First-principles data

With PBEsol, we obtain for the point defect Sb_Al in 2H-AlN (defect charge of +2) a shortest Sb–N distance around Sb (×3) of 1.98 Å, a Sb–N bond-stretching stiffness for each of the 3 N atoms closest to Sb of 16.5 eV/Å², a distance between Sb and its 4th closest N neighbour of 2.01 Å and a spring constant along the line from antimony to the 4th closest nitrogen atom of 14.3 eV/Å². Calculations on Sb on Si's site in beta-Si3N4 in P63/m (charge +1) with r²SCAN yield a shortest Sb–N distance around Sb (×3) of 1.93 Å, a Sb–N bond-stretching stiffness for each of the 3 N atoms closest to Sb of 21.5 eV/Å², a distance between Sb and its 4th closest N neighbour of 1.94 Å and a spring constant along the line from antimony to the 4th closest nitrogen atom of 20.1 eV/Å².